When MoS2 (P63/mmc) is measured, the electron mass is 0.85 m_e (approximate, electron-doped surface layer, density of order 1e13 cm-2, ARPES).
Q: What does PBE give for 3R-molybdenum(IV) sulfide ((0001) in-plane biaxial strain of +1%) (remark: doubtful)?
A: The me* is 0.67 mₑ.

Task: estimate the r2SCAN result for Ti2CN (Cm).
Answer: mean atomic volume 10 Å3/atom